Calculated properties

| Crystal | Symmetry | Functional | Remark | Energy of mixing from Pb2ZrHfO6 and Ca2ZrHfO6 in the R3m structure [meV/atom] |
|---|---|---|---|---|
| CaPbZrHfO<sub>6</sub> | R3m, rhombohedral | DFT (PBEsol) | doubtful: it includes the strain energy of another functional's geometry | 2.351 |